compound  space group  case  theory  remark  result
bare rutile GeO2(110)  -  etch step PF3(g) → F (on 1 Ge) + PF2 (on 1 O) (PF3 breaking its P-F bond), 1.07 nm² cell  r2SCAN+rVV10  sensitive to the slab's thickness; charges from the smooth valence density  total Bader charge of the gas-derived atoms at the transition state -0.02 e; Σq_Bader (gas-derived atoms, products adsorbed) 0.06 e
CH2N* → HCN* + H* step on the (001) face of Al/Cu-terminated η2-CuAl, indexed with b < c < a  -  -  RPBE//rev-vdW-DF2  not checked against measurements  surface reaction energy ΔE, each adsorbate in its own cell 0.66 eV
fluorinated monoclinic HfO2(-111), with 18.3 F per nm²  -  ligand transfer F* + SiF2Cl2 → Cl* + SiF3Cl, which hands Cl to a top Hf atom (originally bonded to 5 F and 3 O), 1.31 nm² cell  RPBE//r2SCAN+rVV10  r2SCAN+rVV10 missed its lab check on barriers; other bonds change too; the barrier may be largely the molecule's release from another site; the product has a lower form; the starting site has a lower form; the surface is metastable, as it has a lower form  Ea,overall (largest rise from any state to a later one, incl. desorption) 1.70 eV
α-cristobalite SiO2(101) with a single-silanol density of 4.9 nm⁻²  -  reaction O-AlMe2* + glycol → O-AlMe(OCH2CH2OH)* + CH4 (co-reactant's ligand exchange; following O-H* + AlMe3 → O-AlMe2* + CH4; the grafted Al is bonded to one O and one OH of the surface), lateral cell size 1.63 nm²  r2SCAN+rVV10  -  TS bond length of the new Al-O bond 1.87 Å; TS bond length of the new H-O bond 1.57 Å; TS bond length of the new H-C bond 1.39 Å; interatomic O-H distance at the TS for the shorter of two bonds that break 1.01 Å; transition-state O-H bond length, longer of the two bonds broken 1.25 Å; TS bond length of the scissile Al-C bond 2.07 Å
the reaction Ru(CO)5* → Ru(CO)4* + CO* on Ru(0001)  -  -  rev-vdW-DF2  this method missed its lab check; a ligand is bound by another atom than usual; it probably has a faster way to split  ETS − EIS, with the adsorbed reactant as initial state 0.04 eV
clean Ir(111)  -  ordered monolayer of the thiol C6HF5S (R-SH → RS* + ½ H2, R = pentafluorophenyl), 1-molecule cell, 2.62 molecules/nm²  rev-vdW-DF2  not checked against measurements  bare-substrate work function 5.79 eV
β-Si3N4(0001) with 6.0 NH2 and 6.0 NH per nm²  -  reaction N-SiH2(NHtBu)* + NH2 → N-SiH2(NH2)* + NHtBu (ligand's substitution by a radical; following N-H* + SiH2(NHtBu)2 → N-SiH2(NHtBu)* + tBuNH2; the grafted Si is bonded to one NH of the surface), 1.50 nm² cell  HSE06-D3(BJ)//r2SCAN+rVV10 with a ωB97M-V cluster correction  not checked against measurements; the surface has already gained unpaired spins  reactant adsorption energy (negative if bound) -0.08 eV
bare MgO(100)  -  one impact of a neutral 25 eV Ar atom, incident along the normal, aimed at a point 0.1 Å from the highest Mg atom, on a line that passes 0.10 Å from Mg at the top and 0.09 Å from O 2.1 Å below the top, slab at 0 K, depths below the host's highest atom, negative above it  r2SCAN molecular dynamics  the total energy wasn't well conserved; one trajectory, not a mean  kinetic energy of the substrate at t = 1.2 fs 0.00 eV; kinetic energy of the substrate at t = 7.1 fs 0.00 eV; kinetic energy of the substrate at t = 13 fs 0.00 eV; kinetic energy of the substrate at t = 18.9 fs 0.01 eV; kinetic energy of the substrate at t = 25.3 fs 1.69 eV; kinetic energy of the substrate at t = 26.8 fs 4.22 eV
cubic rhodium aluminide  Pm-3m, #221  vacancy-mediated migration of magnesium, occupying the Rh lattice site, associated with a missing Rh atom  optB86b-vdW on r2SCAN geometries  not checked against measurements  binding energy of the solute–vacancy pair (positive values mean binding) 0.20 eV
tetragonal hafnium orthosilicate  I41/amd, #141  Al_Si-Vac_O, charge 0, spin 1/2, about Cs symmetry, nucleus: Si with 4 O at 1.63 to 1.65 Å, 5.46 Å from the atom with the most spin  HSE06 hybrid DFT  -  net spin within the atom's Voronoi cell 0.004 electrons; Ns↑ − Ns↓ in the atom's PAW sphere 0.002 electrons; p-orbital spin population in the atom's PAW sphere 0.001 electrons; integrated d spin density inside the atomic PAW sphere 0.001 electrons
amorphous Al2O3 with a surface OH density of 7.2 nm⁻²  -  O atom (bonded to C and Hf; one of 3 alike) of intact adsorbed Hf(OEt)4, coverage 0.45 × 10¹⁴ cm⁻²  HSE06 ΔSCF on r2SCAN+rVV10 geometries  its lab check passed, but had no case like this; one small patch, and a learned potential made the glass; the surface is metastable, as it has a lower form; a bond of the surface opens  O 1s BE (vs. E_vac of the adsorbate-free surface, one-point calibration to experiment) 535.35 eV; O 1s core-level shift with respect to the substrate line -0.64 eV
In-Ga-O in the amorphous phase (In:Ga at. ratio 1:5)  -  O atom (neighbours Ga at 1.81 Å (which has 4 O), Ga at 1.86 Å (4 O), Ga at 1.93 Å (5 O)), quenched structure 5, no defects, broadening of 1 eV, energy axis shifted so the ZnO peak matches experiment  LAK with a full core hole on r2SCAN geometries  not checked against measurements; a learned potential made the glass  X-ray absorption cross-section σ at O K-edge peak 1 of 3 1.12 Mb; absolute height of the 2nd of 3 peaks in the oxygen K-edge absorption spectrum 0.97 Mb; O K-edge NEXAFS cross section at the 3rd of 3 maxima 0.48 Mb